{"compound": "VO(SeO3)·H2O", "space_group": "P-1", "method": "r²SCAN+U+rVV10", "shear modulus [GPa]": 29.9, "Young's modulus [GPa]": 74.5, "Poisson ratio": 0.25, "density [g/cm³]": 3.66, "hydrostatic bulk modulus [GPa]": 42.4, "universal anisotropy index": 3.5, "lab value": "VOSeO3(H2O) (phase not stated): density = 3.506 g/cm³ (298 K)"}
{"compound": "Zr5Si2Te2", "space_group": "Cmce", "method": "DFT-r2SCAN", "shear modulus [GPa]": 63.1, "Young's modulus [GPa]": 159, "Poisson ratio": 0.26, "density [g/cm³]": 6.75, "hydrostatic bulk modulus [GPa]": 108, "universal anisotropy index": 0.18}
{"compound": "Ba₂SrZr₂O₇", "space_group": "I4/mmm, #139", "method": "DFT-r2SCAN", "shear modulus [GPa]": 70.3, "Young's modulus [GPa]": 179, "Poisson ratio": 0.27, "density [g/cm³]": 5.76, "hydrostatic bulk modulus [GPa]": 131, "universal anisotropy index": 0.33}
{"compound": "Mn₃ZnCN", "space_group": "P3̄m1, #164", "method": "DFT-r2SCAN", "shear modulus [GPa]": 101, "Young's modulus [GPa]": 244, "Poisson ratio": 0.21, "density [g/cm³]": 6.61, "hydrostatic bulk modulus [GPa]": 140, "universal anisotropy index": 0.01}
{"compound": "YTiSi₃", "space_group": "P6₃/mmc, #194", "method": "DFT-r2SCAN", "shear modulus [GPa]": 65.9, "Young's modulus [GPa]": 165, "Poisson ratio": 0.25, "density [g/cm³]": 4.06, "hydrostatic bulk modulus [GPa]": 110, "universal anisotropy index": 0.08}
{"compound": "Nb₄GeC₃", "space_group": "P6₃/mmc, #194", "method": "DFT-r2SCAN", "shear modulus [GPa]": 132, "Young's modulus [GPa]": 335, "Poisson ratio": 0.27, "density [g/cm³]": 7.78, "hydrostatic bulk modulus [GPa]": 237, "universal anisotropy index": 0.31}
{"compound": "TiTa₂Si", "space_group": "Cmcm, #63", "method": "DFT-r2SCAN", "shear modulus [GPa]": 67.8, "Young's modulus [GPa]": 181, "Poisson ratio": 0.33, "density [g/cm³]": 10.8, "hydrostatic bulk modulus [GPa]": 178, "universal anisotropy index": 0.95}
{"compound": "LaNi₆Zn₆", "space_group": "Immm, #71", "method": "DFT-r2SCAN", "shear modulus [GPa]": 48.3, "Young's modulus [GPa]": 129, "Poisson ratio": 0.34, "density [g/cm³]": 8.32, "hydrostatic bulk modulus [GPa]": 132, "universal anisotropy index": 1.1}
{"compound": "LaNiRhGe2", "space_group": "P4/nmm", "method": "DFT-r2SCAN", "shear modulus [GPa]": 70.2, "Young's modulus [GPa]": 179, "Poisson ratio": 0.27, "density [g/cm³]": 8.38, "hydrostatic bulk modulus [GPa]": 131, "universal anisotropy index": 0.16}
{"compound": "Sr4Ti5Si4O22", "space_group": "C2/m", "method": "DFT-r2SCAN", "shear modulus [GPa]": 64.3, "Young's modulus [GPa]": 168, "Poisson ratio": 0.30, "density [g/cm³]": 4.11, "hydrostatic bulk modulus [GPa]": 139, "universal anisotropy index": 0.67}
{"compound": "Ti₃Ir₂Ga", "space_group": "P4/mmm, #123", "method": "DFT-r2SCAN", "shear modulus [GPa]": 86.6, "Young's modulus [GPa]": 222, "Poisson ratio": 0.28, "density [g/cm³]": 10.8, "hydrostatic bulk modulus [GPa]": 169, "universal anisotropy index": 0.30}
{"compound": "C₁₆H₁₀O₂S", "space_group": "P1̄, #2", "method": "r²SCAN+rVV10", "shear modulus [GPa]": 5.6, "Young's modulus [GPa]": 14.8, "Poisson ratio": 0.32, "density [g/cm³]": 1.49, "hydrostatic bulk modulus [GPa]": 13.1, "universal anisotropy index": 4.0}
{"compound": "TaNb₂Zn", "space_group": "P4/mmm, #123", "method": "DFT-r2SCAN", "shear modulus [GPa]": 50.9, "Young's modulus [GPa]": 139, "Poisson ratio": 0.36, "density [g/cm³]": 10.6, "hydrostatic bulk modulus [GPa]": 169, "universal anisotropy index": 1.5}
{"compound": "AuGeTe", "space_group": "Pca2₁, #29", "method": "DFT-r2SCAN", "shear modulus [GPa]": 25.1, "Young's modulus [GPa]": 67.9, "Poisson ratio": 0.35, "density [g/cm³]": 9.33, "hydrostatic bulk modulus [GPa]": 76.1, "universal anisotropy index": 0.18}
{"compound": "ReGaSi", "space_group": "P4/nmm", "method": "DFT-r2SCAN", "shear modulus [GPa]": 171, "Young's modulus [GPa]": 408, "Poisson ratio": 0.19, "density [g/cm³]": 11.6, "hydrostatic bulk modulus [GPa]": 221, "universal anisotropy index": 0.07}
{"compound": "johachidolite CaAlB₃O₇", "method": "DFT-r2SCAN", "shear modulus [GPa]": 130, "Young's modulus [GPa]": 319, "Poisson ratio": 0.23, "density [g/cm³]": 3.45, "hydrostatic bulk modulus [GPa]": 197, "universal anisotropy index": 0.31, "lab value": "density = 3.44 g/cm³ (johachidolite, calculated from X-ray cell)"}